| compound | space group | system | functional | electron affinity (EA) [eV] |
|---|---|---|---|---|
| Cd2AsCl | P3m1 | (11-20) surface, 6.7 Å film | PBEsol | 4.33 |